Cd₃HgS₂Se₂ (Pmm2, No. 25) by mBEEF -> electron effective mass 0.10 electron masses
Br₄ORbTa (C2, No. 5) by r2SCAN+D3(BJ) (remark: doubtful) -> electron effective mass 1.44 electron masses
CsGaTe₂ (C2, No. 5) by TASK -> electron effective mass 1.43 electron masses
In₂SSeTe (Cc, No. 9) by DFT-PBEsol -> electron effective mass 0.11 electron masses
barium azide (Fddd, No. 70) by optB88-vdW -> electron effective mass 0.84 electron masses
BrCl₄IRb₂S (I4mm, No. 107) by DFT-PBEsol -> electron effective mass 0.37 electron masses
BaZrAs2O8 (P-3m1) by mBJ (remark: doubtful) -> electron effective mass 0.94 electron masses
HfS₆TiZr (R3, No. 146) by r2SCAN+D3(BJ) -> electron effective mass 0.70 electron masses
BaPbTe₂ (R3m, No. 160) by DFT-PBEsol -> electron effective mass 0.22 electron masses
Mg4SiGeO8 (I-4) by AM05 -> electron effective mass 0.39 electron masses
Cu₂S₃SiTeZn (Cm, No. 8) by r2SCAN+rVV10 -> electron effective mass 0.23 electron masses
CsFr₂I₆K₃ (C2/m, No. 12) by DFT-PBEsol -> electron effective mass 0.32 electron masses